Calculated properties

According to DFT-r2SCAN, the (110) surface of half-Heusler MgNiBi (F-43m) (11.1 Å film) has a work function of 4.2 eV. According to DFT-PBEsol, monoclinic Ga2Al2SiO8 (C2/m, no. 12) has a calculated band gap of 3.3 eV. According to DFT-PBEsol, the (110) surface of Ge3Sn (C2/m) (8.0 Å film, hydrogen-capped) has a surface energy relative to the bulk and H2 molecules of 0.403 J/m². According to HSE06@PBE, a nanosheet of rhombohedral InGaSeTe (R3m, no. 160) (3 layers thick) has a calculated smallest direct gap of 0.671 eV. At the PET-OMat-S (machine-learned potential) level, the (100) surface of YSc5N6 (C2/m) (4.8 Å film) shows a surface energy of 2.9 J/m2. At the PBEsol+D3(BJ) level, AuAlSe2 (Pmn21) (remark: doubtful: the gap is so narrow that the bands may be inverted) shows a hole mass (harmonic mean over directions) of 0.228 m_e. At the HSE06@PBE level, the (100) surface of orthorhombic SrZrO3 (Pnma, no. 62) (t_film = 8.7 Å) shows an ionization energy of 7.0 eV. At the DFT-PBE level, a thin (0001)-oriented layer of Ag (around 14 angstroms thick, outermost silver swapped out for nickel) shows a density of states within about 0.2 eV of the Fermi level of 1.176 states/eV per atom and a spin polarisation near the Fermi level of -71.67 %. At the DFT-PBE level, the (11-20) surface of rhombohedral Ag2Cu3Cl4Br (R3m, no. 160) (t_film = 7.9 Å) shows a mean distance to the nearest neighbour of 2.343 Å, a distance between the film's outermost nuclei of 7.651 Å and a shortest distance between two atoms of 2.128 Å. At the DFT-HSE06 level, beta-Si3N4 (P63/m) shows a calculated band gap of 5.7 eV. Measurements on Si3N4 (amorphous) find a band gap of 5.0 eV (approximate value). At the RPBE level, a (110) film of CoAl (about 8 Å thick) shows a work function of 4.8 eV. At the r2SCAN+D3(BJ) level, a nanosheet of orthorhombic WMoSe2Te2 (Pmn21, no. 31) (2 layers thick) shows a mean distance to the nearest neighbour of 2.614 Å, a height between the outermost atoms of 10.73 Å and a mean spacing of the layers of 6.809 Å. At the DFT-PBE level, the (110) surface of B2 CoFe (Pm-3m, no. 221) (t_film = 8.0 Å) shows a surface energy of 2.3 J/m2. According to vdW-DF-C09, a nanosheet of hexagonal MoSeTe (P63mc, no. 186) (3 layers thick) (remark: doubtful) has an ionization energy of 3.6 eV. At the DFT-PBE level, tetragonal HfO2 shows a lattice constant a of 3.604 Å, a lattice constant c of 5.264 Å, a density of 10.22 g/cm³, a mean distance to the nearest neighbour of 2.069 Å and a mean distance from Hf to its 4 nearest neighbours of 2.069 Å. As measured, HfO2 (tetragonal, P42/nmc) has a density of 10 g/cm³ (high-temperature form). At the r2SCAN+D3(BJ) level, trigonal NbMoSe3Te (P3m1, no. 156) shows a density of states within about 0.4 eV of the Fermi level of 0.428 states/eV per atom.